According to LAK ΔSCF on r2SCAN geometries, a Ga atom (with a share of the trapped electrons; neighbours O at 1.86, 1.95 and 1.97 Å; nearest metal In at 2.62 Å; 1.04 Å from the defect) at an O vacancy (charge 0; the missing O was bonded to 2 In and 2 Ga; nearest metals Ga at 1.0 Å, Ga at 2.2 Å, In at 2.2 Å, In at 2.8 Å and Ga at 3.2 Å) in amorphous In-Ga oxide (In:Ga = 1:5) (remark: not checked against measurements; a learned potential made the glass) has a XPS chemical shift ΔE_b of the Ga 2p level relative to its mean in the defect-free film of -0.25 eV.
At the r²SCAN level, an O atom (bonded to 1 Ga and 2 Zn; 3.57 Å from the defect) at an O vacancy holding two H (charge +2; as one H on metal and a hydroxyl; the missing O was bonded to 1 Ga and 3 Zn; nearest metals Ga at 1.7 Å, Zn at 2.3 Å, Zn at 2.8 Å, Zn at 3.0 Å and Zn at 3.4 Å) in amorphous oxide of Ga and Zn in the atomic ratio 1:2 (remark: such values missed their lab check; a learned potential made the glass) shows a ¹⁷O quadrupolar coupling constant C_Q of -3.52 MHz and an EFG asymmetry parameter η of 0.87.
According to RPBE on r2SCAN+rVV10 geometries, a shorted capacitor of wurtzite Al0.67Sc0.33N (0001) between Mo(110) electrodes (8 cation planes thick, ordered alloy with zigzag chains of the rarer cation, bcc Mo strained to fit the film, abrupt single-domain model, with Nb in place of the metal of the electrode's first plane at its top interface, polarized away from the top interface) (remark: not checked against measurements) has a change in the top-interface n-type Schottky barrier height relative to the unmodified interface of -0.33 eV.
According to harmonic transition-state theory on rev-vdW-DF2, the reaction H2* + Cl* → HCl* + H* on Ni-terminated δ-Ni2Si(100) (axes b < a < c) precovered with 5.7 Cl per nm² (1.05 nm² cell) (remark: this method missed its lab check on clean surfaces' barriers) has a log10 of the site-normalized forward rate constant in s⁻¹ at unit coverages, 200 °C of 2.6, a log10 of the site-normalized forward rate constant in s⁻¹ at unit coverages, 300 °C of 4.4 and a log10 of the site-normalized forward rate constant in s⁻¹ at unit coverages, 400 °C of 5.6.
At the RPBE level, an adsorbed cobalt cluster of 5 atoms on clean distorted cubic TaN(100) (lowest-energy structure found, unreacted with the surface) (remark: the same calculation in r2SCAN+rVV10 missed its lab check; the intact adatom is only metastable; a soft, vacancy-free slab, unlike the real crystal) shows an E_b = [n E_adatom/slab − E_cluster/slab − (n − 1) E_slab]/n of 0.72 eV and a binding energy of one atom to the rest of the adsorbed cluster, relative to an isolated adatom (positive if bound) of 1.24 eV.
According to HSE06-D3(BJ)//r2SCAN+rVV10, a neutral Te atom on Si's site in H-covered Si(001)-2×1, strained by +3.0% in its plane (2.51 nm² cell) (remark: r2SCAN+rVV10 missed its lab check; its electronic state is in doubt) has an energy of the atom in the outermost layer relative to the ninth layer of 0.63 eV, an E_seg, 9th → 2nd layer (negative if favorable) of -0.28 eV, an E(layer 3, between dimer rows) − E(layer 9) of -0.01 eV, an E(layer 3, under a dimer row) − E(layer 9) of -0.08 eV, a segregation energy from the ninth to the fourth atomic layer (between the dimer rows), negative if favourable of 0.07 eV and an E(layer 4, under a dimer row) − E(layer 9) of -0.02 eV.
At the r2SCAN+rVV10 with spin–orbit coupling level, As on W's site in free-standing monolayer 2H-WSe2 (remark: such values missed their lab check) shows a (+1/0) level relative to the valence band maximum of -0.16 eV, a (+1/0) level's depth below the conduction band minimum of 1.57 eV, a position of the +1/0 defect transition level relative to E_vac of -5.25 eV, a (0/−1) level relative to the valence band maximum of 0.72 eV, a (0/−1) level's depth below the conduction band minimum of 0.70 eV and a position of the 0/-1 defect transition level relative to E_vac of -4.37 eV.
According to ωB97X-D3(BJ), the gas-phase reaction of the precursor Ir(hfac)(CO) with the co-reactant CH₃OH, giving IrH(CH₃O)(hfac)(CO) by oxidative addition (hfac: hexafluoroacetylacetonate) has an Ir Hirshfeld charge (first reactant) of 0.16 e, an O–H interatomic distance for the bond undergoing reaction in the second reactant of 0.96 Å, a Mayer bond order (MBO) of the reactive O–H bond in the second reactant of 0.98 and an O Hirshfeld charge (reactant 2) of -0.26 e.
According to LC-ωPBE-D3(BJ)/SMD//B3LYP-D4, the aqueous cleavage of the Nb-O bond of NbO(OH)2-ONbO(OH)2 (a cluster model of Nb2O5) by F⁻ (3 further explicit waters, etchant at 1 mol/L, a path on which the metal first binds the new group) (remark: this method missed its lab check; the change with temperature is unreliable; rough, as its top isn't a saddle; the metal has fewer neighbors than in many solids, so may react far more easily than its film; the metal may hold too few waters; ωB97M-V's barriers on metals are below measured ones; forms with a further bridge, which can be much lower, were left out) has a log₁₀(k_TST/s⁻¹) per bond (80 °C, [etchant] = 1 M) of 6.8.
At the r²SCAN level, an In atom (bonded to 5 O; to 6 O without the defect; 2.34 Å from the defect) at an O vacancy (charge +2; the missing O was bonded to 3 In; nearest metals In at 2.2 Å, In at 2.3 Å, In at 2.5 Å, In at 3.4 Å and In at 3.4 Å) in amorphous oxide of In and Ga in the atomic ratio 2:1 (remark: such values missed their lab check, which had only other elements; a learned potential made the glass) shows a ¹¹⁵In C_Q of 79 MHz and an EFG asymmetry parameter η of 0.64.
According to r2SCAN+rVV10, a single Au adatom at a type-A step edge (square microfacet) of Hf(0001) (remark: the slab's magnetism may be an artefact) has an E(step foot) − E(terrace) of -0.479 eV.
At the r²SCAN level, the recoil ejection of Ga from the surface of β-Ga₂O₃(010), bare and reconstructed (Ga recoil perpendicular to and away from the surface, site 0.29 Å below the outermost atom, 4 Ga–O surface bonds, cell area 1.37 nm², 0 K) shows a mean Ga-O bond length between it and the substrate before the kick of 1.88 Å, a Bader charge on the kicked Ga atom before the kick of 1.83 e and an average net atomic charge (Bader) per O atom bonded to it before the recoil is applied of -1.23 e.
According to r2SCAN+rVV10, tetragonal (P42/nmc) Hf₀.₅Zr₀.₅O₂ with Se on 6.25% of the anion sites (zero pressure, one Hf₁₆Zr₁₆O₆₀Se₄ SQS) (remark: the tetragonal cell is distorted, and is tetragonal only on average) has a volume per cation of 35.83 Å^3.
According to HISS, an O vacancy with added H near the interface of amorphous La2O3 on amorphous SiO2 (3.1 Å into the amorphous La2O3 from interface 1) (remark: one site in one model; a lower structure may be missing; the passivant doesn't stay bonded at the defect; includes a wider rearrangement of the stack; not checked against measurements) has a binding energy E_b referenced to an isolated H atom, positive for a bound state, for the Fermi level at the valence band maximum of amorphous La₂O₃ of 6.27 eV and a dissociation energy for release of a free H atom, E_F at midgap of a-La₂O₃ of 3.59 eV.
According to RPBE//rev-vdW-DF2, adsorbed HCOOH splitting into adsorbed HCO and OH on Ir(111) predosed with 1.2 (EtCp) per nm² (cell cross-section 1.61 nm^2) (remark: the reactant is unbound in this method, so this means little) has an E_TS − E_IS, with the adsorbed reactant as initial state of 0.53 eV.
According to DD-PBE0 on HSE06 geometries, substitutional nickel on the hafnium site (NiHf) in hafnon (HfSiO₄) (charge 0, spin 1, about C1 symmetry, nucleus: O with 1 Si at 1.62 Å, 1 Ni at 2.12 Å and 1 Hf at 2.17 Å, 2.12 Å from the atom with the most spin) has a ¹⁷O isotropic hyperfine coupling constant of -21.5 MHz, an A_dip(¹⁷O) (A∥ = A_iso + 2A_dip) of -3.11 MHz, an eQV_zz/h at the ¹⁷O nucleus of 3.50 MHz and a spin-up minus spin-down electron count in the atom's Voronoi cell of 0.027 electrons.